{"formula": "α-AlF3(01-12) at its fivefold site", "case": "reaction Al(N2H4)2* + 3 F* → Al vacancy + AlF3(N2H4)2(g) at a top Al atom (originally bonded to 5 F), 1.92 nm² cell", "xc": "r2SCAN+rVV10", "remark": "not checked against measurements; a state may be metastable", "E_des of the etch product [eV]": 6.18}
{"formula": "surface-fluorinated rutile-type SnO2(110) with an areal F density of 9.3 nm⁻²", "case": "reaction Sn(OiPr)3* + F* → Sn vacancy + SnF(OiPr)3(g) at a top Sn atom (originally bonded to 5 O and 1 F), 1.29 nm² cell", "xc": "RPBE//r2SCAN+rVV10", "remark": "not checked against measurements; a state may be metastable; sensitive to the slab's thickness", "E_des of the etch product [eV]": 0.06}
{"formula": "GaF3(01-12) with one added GaF3 unit", "case": "reaction GaBr2* + F* → GaFBr2(g) at the added Ga atom (originally bonded to 6 F), 2.01 nm² cell", "xc": "HSE06-D3(BJ)//r2SCAN+rVV10", "remark": "not checked against measurements; a state may be metastable", "E_des of the etch product [eV]": 2.27}
{"formula": "clean MgO(100) surface", "case": "reaction Mg(OiPr)2* + 2 H* (on O) → Mg vacancy holding 2 H + Mg(OiPr)2(g) at a top Mg atom (originally bonded to 5 O), 1.41 nm² cell", "xc": "ωB97M-V//r2SCAN+rVV10", "remark": "not checked against measurements; a state may be metastable", "E_des of the etch product [eV]": 4.11}
{"formula": "Cl-terminated m-HfO2(-111) (9.2 Cl nm⁻²)", "case": "reaction Hf(SCH3)3* + Cl* → Hf vacancy + HfCl(SCH3)3(g) at a top Hf atom (originally bonded to 4 O and 3 Cl), 1.31 nm² cell", "xc": "r2SCAN+rVV10", "remark": "not checked against measurements; includes the strain of a crowded layer; may include a rearrangement of the surface", "E_des of the etch product [eV]": 2.79}
{"formula": "BaF2(111)", "case": "reaction Ba(OCH3)* + F* → Ba vacancy + BaF(OCH3)(g) at a top Ba atom (originally bonded to 7 F), 1.48 nm² cell", "xc": "rev-vdW-DF2//r2SCAN+rVV10", "remark": "not checked against measurements", "E_des of the etch product [eV]": 5.37}
{"formula": "β-ZrF4(100) with one added ZrF4 unit", "case": "reaction Zr(OCH3)3* + F* → ZrF(OCH3)3(g) at the added Zr atom (originally bonded to 6 F), 1.54 nm² cell", "xc": "HSE06-D3(BJ)//r2SCAN+rVV10", "remark": "not checked against measurements", "E_des of the etch product [eV]": 2.74}
{"formula": "NiF2(110) slab", "case": "reaction Ni(py)* + 2 F* → Ni vacancy + NiF2(py)(g) (py = pyridine) at a top Ni atom (originally bonded to 5 F), 1.20 nm² cell", "xc": "HSE06-D3(BJ)//r2SCAN+rVV10", "remark": "not checked against measurements", "E_des of the etch product [eV]": 5.52}
{"formula": "fivefold site of ScF3(100)", "case": "reaction Sc(N2H4)* + 3 F* → Sc vacancy + ScF3(N2H4)(g) at a top Sc atom (originally bonded to 5 F), 1.62 nm² cell", "xc": "r2SCAN+rVV10", "remark": "not checked against measurements; includes a rearrangement of the surface; the vacancy's form may be peculiar to r2SCAN+rVV10", "E_des of the etch product [eV]": 5.93}
{"formula": "CoCl2(10-14) with a single CoCl2 unit added", "case": "reaction Co(NMe2)2* → Co(NMe2)2(g) at the added Co atom (originally bonded to 4 Cl), 1.49 nm² cell", "xc": "rev-vdW-DF2//r2SCAN+rVV10", "remark": "not checked against measurements; its electronic state is in doubt", "E_des of the etch product [eV]": 2.68}
{"formula": "fluorinated (-111) facet of m-ZrO2 carrying 18.0 F per square nanometre", "case": "reaction Zr(CF3COO)* + 3 F* → Zr vacancy + ZrF3(CF3COO)(g) at a top Zr atom (originally bonded to 6 F; already out on the surface, 6.4 Å from its lattice site), in a rebuilt form of the surface, 1.33 nm² cell", "xc": "HSE06-D3(BJ)//r2SCAN+rVV10", "remark": "not checked against measurements; a state may be metastable; the surface has many rebuilt forms, and lower ones may exist; the surface is metastable, as it has a lower form", "E_des of the etch product [eV]": 3.07}
{"formula": "LiF(100)", "case": "reaction Li(SCH3)* → Li vacancy + Li(SCH3)(g) at a top Li atom (originally bonded to 5 F), 1.18 nm² cell", "xc": "HSE06-D3(BJ)//r2SCAN+rVV10", "remark": "not checked against measurements", "E_des of the etch product [eV]": 3.73}
{"formula": "α-PdCl2 (110)", "case": "reaction Pd(OH)2* → Pd vacancy + Pd(OH)2(g) at a top Pd atom (originally bonded to 4 Cl), 1.55 nm² cell", "xc": "r2SCAN+rVV10", "remark": "not checked against measurements", "E_des of the etch product [eV]": 5.45}
{"formula": "SnF4(001)", "case": "reaction Sn(en)* + 4 F* → Sn vacancy + SnF4(en)(g) (en = ethylenediamine) at a top Sn atom (originally bonded to 6 F), 1.65 nm² cell", "xc": "r2SCAN+rVV10", "remark": "not checked against measurements", "E_des of the etch product [eV]": 4.77}
{"formula": "CaF2(111) slab", "case": "reaction Ca(OCH3)* + F* → Ca vacancy + CaF(OCH3)(g) at a top Ca atom (originally bonded to 7 F), 1.52 nm² cell", "xc": "HSE06-D3(BJ)//r2SCAN+rVV10", "remark": "not checked against measurements", "E_des of the etch product [eV]": 6.38}
{"formula": "HfF4(-111) slab", "case": "reaction HfH* + 3 F* → Hf vacancy + HfHF3(g) at a top Hf atom (originally bonded to 6 F), 1.78 nm² cell", "xc": "r2SCAN+rVV10", "remark": "not checked against measurements", "E_des of the etch product [eV]": 3.00}
{"formula": "clean Cu2O(111) surface", "case": "reaction CuCl(py)2* + H* (on O) → Cu vacancy holding 1 H + CuCl(py)2(g) (py = pyridine) at a top Cu atom (originally bonded to 1 O), 1.24 nm² cell", "xc": "HSE06-D3(BJ)//r2SCAN+rVV10", "remark": "not checked against measurements; another spin state is close in energy; crowded by its periodic images; its electronic state is in doubt", "E_des of the etch product [eV]": 4.10}
{"formula": "LaF3(0001) slab", "case": "reaction La(OiPr)3* → La vacancy + La(OiPr)3(g) at a top La atom (originally bonded to 9 F), 1.33 nm² cell", "xc": "HSE06-D3(BJ)//r2SCAN+rVV10", "remark": "not checked against measurements", "E_des of the etch product [eV]": 6.75}
{"formula": "CdF2(111) slab", "case": "reaction Cd(NMe2)* + F* → Cd vacancy + CdF(NMe2)(g) at a top Cd atom (originally bonded to 7 F), 1.50 nm² cell", "xc": "ωB97M-V//r2SCAN+rVV10", "remark": "not checked against measurements; a state may be metastable", "E_des of the etch product [eV]": 4.30}
{"formula": "MnCl2(10-14)", "case": "reaction Mn(Me2amd)2* → Mn vacancy + Mn(Me2amd)2(g) (Me2amd = N,N'-dimethylacetamidinate) at a top Mn atom (originally bonded to 5 Cl), 1.58 nm² cell", "xc": "r2SCAN+rVV10", "remark": "not checked against measurements", "E_des of the etch product [eV]": 2.86}